crystal; symmetry; case; theory; remark; substitution energy E_sub [eV]
C₂As₂Te; P3̄m1; substitutional I on the Te site, 1 in 7; DFT (LDA); doubtful: it includes the strain energy of another functional's geometry; 0.4
Ti₂NbN₃; I4/mmm; substitutional Sn on the Nb site, 1 in 5; DFT-PBEsol; -; 5.2
Mo₄SSe₇; P3m1; substitutional Cl on the Se site (site 7 of 7), 1 in 21; PET-MAD-S 1.6+D3(BJ) (machine-learned potential); -; 0.0
NbTaS₂Se₂; P3m1; substitutional As on the S site (next to 3 Ta), 1 in 8; PBE+D3(BJ); -; 2.0
Cu3NbSe4; P-42m; Sb substituting for Nb, under -3% of biaxial strain in the (001) plane (on the ordered crystal's own axes), 1 in 4; DFT (LDA); doubtful: it includes the strain energy of another functional's geometry; 4.4
Si₄Ge₃Sn; P3m1; substitutional B on the Si site (next to 4 Si), 1 in 16; DFT-PBE; -; 0.9
AlGa₃N₄; P3m1; substitutional O on the N site (site 4 of 4), 1 in 16; SevenNet-l3i5 (machine-learned potential); -; -1.1
Fe₆PtPd; P4/mmm; substitutional Pb on the Pt site, 1 in 4; DFT-PBE; -; 1.9
Ga₃AlO₆; R3; substitutional Pb on the Al site, 1 in 4; MACE-MPA-0 (machine-learned potential); -; 7.0
YSc₂InN₄; I4/mmm; substitutional Ca on the Sc site, 1 in 8; DFT-PBE; -; 2.4
SnSi4C5; I-4m2; P substituting for C (site 1 of 3), 1 in 25; DFT-PBEsol; doubtful: it includes the strain energy of another functional's geometry; 1.3
YGe₃; C2/c; substitutional Hf on the Y site, 1 in 8; DFT-PBEsol; -; 0.7
WGeSi; I4mm; substitutional Ga on the Ge site, 1 in 9; optB88-vdW; doubtful: it includes the strain energy of another functional's geometry; -0.3
Ga₄Sb₃P; P4̄3m; substitutional Pb on the Ga site, 1 in 16; DFT-r2SCAN; -; 1.4
WMoS₄; P6̄m2; substitutional Sb on the S site (next to 3 W), 1 in 16; rVV10; -; 2.8
HfZr₂TiSi₄; Pm; substitutional Na on the Zr site (site 1 of 2), 1 in 8; DFT-PBE; -; 3.3
Hf₂ZrTiO₈; I4̄2m; substitutional Sc on the Zr site, 1 in 4; DFT-PBE; -; 2.6
rock-salt LaSe; -; substitutional I on the Se site, 1 in 16; DFT-PBE; -; 2.0
Ta₂NbC₃; P3̄m1; substitutional Sn on the Nb site, 1 in 4; DFT-r2SCAN; -; 5.8
Sn₂S₃Se; Ima2; substitutional Bi on the Se site, 1 in 4; SCAN; doubtful: it includes the strain energy of another functional's geometry; 1.7
Ga₃Al₂P₃As₂; Cm; substitutional Zn on the Ga site (next to 4 As), 1 in 9; PET-MAD-S 1.6 (machine-learned potential); -; 0.6
B2 ScAg; -; substitutional Ta on the Sc site, 1 in 16; MACE-MPA-0 (machine-learned potential); -; 2.1
YSc3B8; P6/mmm; C substituting for B (site 1 of 2), 1 in 16; LAK; doubtful: it includes the strain energy of another functional's geometry; 0.7
sudburyite (PdSb); P6₃/mmc; substitutional Zn on the Pd site, 1 in 16; DFT-r2SCAN; doubtful: it includes the strain energy of another functional's geometry; 0.9